{"formula": "monoclinic CuMgInTe₃", "sg": "#8", "xc": "r2SCAN+rVV10", "√⟨u²⟩ per Cartesian component for Cu at 298 K [Å]": 0.146, "√⟨u²⟩ per Cartesian component for Mg at 298 K [Å]": 0.138, "√⟨u²⟩ per Cartesian component for In at 298 K [Å]": 0.128, "√⟨u²⟩ per Cartesian component for Te at 298 K [Å]": 0.121}
{"formula": "Ba2ZnO3", "sg": "C2/c", "case": "K on Ba's site, site 8f at 0.23 0.21 0.35, in the growth that favours it most", "xc": "r2SCAN with HSE06 band edges", "remark": "further charges may be stable", "energy of defect formation with the Fermi level at the gap centre [eV]": -0.75}
{"formula": "triclinic AgPd₂AuF₈", "sg": "#2", "xc": "r2SCAN+rVV10 shifted to the HSE06 gap", "α_direct at λ = 589 nm [per μm]": 38}
{"formula": "orthorhombic MnFe₆Ga₆", "sg": "#71", "xc": "r2SCAN + spin-orbit coupling", "MAE density [MJ/m³]": 0.058, "MCA energy [meV per magnetic atom]": 0.0093, "anisotropy field B_a [T]": 0.13, "magnetic hardness parameter κ": 0.24, "theoretical maximum energy product [kJ/m³]": 103}
{"formula": "Mg0.75Mn0.25Te", "sg": "P63mc", "case": "random alloy", "xc": "r2SCAN+rVV10", "net spin magnetic moment per atom [μB/atom]": 0.00}
{"formula": "monoclinic Ag₂HgGeTe₃S", "sg": "#8", "xc": "r2SCAN+rVV10", "EFG V_zz (Hg) [×10²¹ V/m²]": 37.7, "asymmetry parameter η of the Hg EFG tensor": 0.01, "magnitude of C_Q(Hg) [MHz]": 353, "highest-frequency Hg NQR line [MHz]": 176}
{"formula": "hexagonal Ge₂Sb₂Te₅", "case": "electrons", "xc": "r2SCAN + spin-orbit coupling", "remark": "The undoped crystal's own electrons and holes change the coefficient by 10 μV/K or more up to 10¹⁹ per cm³ at 300 K, up to 10²⁰ at 600 K and up to 10²¹ at 900 K, and the second set's often at heavier doping and lower temperature too. Those values, of which some even have their sign reversed, hang on the gap, and on giving electrons and holes the same relaxation time. r2SCAN usually makes a gap too narrow", "Seebeck coefficient S at T = 300 K and doping concentration 1e+21 cm⁻³ [μV/K]": -47}
{"formula": "monoclinic FeCH₃PO₃·H₂O", "sg": "#4", "xc": "r2SCAN+rVV10", "ferroelectric switching barrier (upper bound) [meV atom⁻¹]": 79.5, "upper bound to the double-well depth of the polar distortion [meV atom⁻¹]": 51.0, "energy of the nonpolar reference structure relative to the polar phase [meV atom⁻¹]": 51.0}